DFT results

r²SCAN run on TiAl3 intermetallic [I4/mmm, #139], (100) facet, D022 slab (15.3 Å, relaxed 1×1), fractured between planes spaced 1.91 Å, Ti/Al-terminated on both surfaces, the Al atom 0.08 Å below the outermost atomic position (remark: r2SCAN probably overstates the clean faces' magnetism) finished: outward displacement from the ideal bulk position = -0.04 Å, in-plane displacement from the bulk position = 0.00 Å, q_Bader = -0.13 e, shortest Al-Ti interatomic distance = 2.688 Å
r²SCAN run on titanium silicide TiSi2 [Cmcm, #63], (011) facet, C49 structure, axes a < c < b, 15.5 Å slab, relaxed in the 1×1 cell, a corrugated cut whose sides interlock by 0.40 Å, with Si outermost on both sides, for the Ti atom 0.66 Å below the outermost atom finished: outward displacement from the ideal bulk position = -0.11 Å, in-plane displacement from the bulk position = 0.04 Å, q_Bader = 1.24 e, shortest Ti-Si interatomic distance = 2.547 Å
r²SCAN run on Si2N2O [Cmc21], (010) surface, sinoite structure, axes c < b < a, 16.5 Å slab, relaxed in the 1×1 cell, cut between atomic planes 1.37 Å apart, with N outermost on both sides, for the outermost N atom finished: outward displacement from the ideal bulk position = 0.02 Å, in-plane displacement from the bulk position = 0.03 Å, q_Bader = -2.17 e, shortest N-Si interatomic distance = 1.598 Å
r²SCAN run on zinc sulfide ZnS [P63mc, #186], (0001) facet, wurtzite, 18.8 Å slab relaxed in a 1×1 surface cell, cleaved between planes 2.34 Å apart, Zn-terminated face (opposite face S-terminated), S atom 0.58 Å below the outermost atom (remark: may depend on the slab's thickness) finished: outward displacement from the ideal bulk position = 0.12 Å, in-plane displacement from the bulk position = 0.00 Å, q_Bader = -0.94 e, shortest S-Zn interatomic distance = 2.273 Å